First-principles data

We ran M06-2X on orthorhombic ZrSeTe (space group I212121) (uniaxial ε_[010] = +1%, ε_⊥ = 0) and found that its computed VBM–CBM gap is 3.79 eV.
We ran PBEsol+DMFT on orthorhombic AgCu2MnSe4 (space group Ama2) and found that its computed VBM–CBM gap is 0.00 eV.
When trigonal Hf3SnSe7Te (space group P3m1) (+0.8% (0001) biaxial strain) is calculated with LAK, the computed VBM–CBM gap is 0.00 eV.
We ran hybrid DFT (HSE06) on hexagonal W3Se2Te4 (space group P-6m2) and found that its computed VBM–CBM gap is 0.75 eV.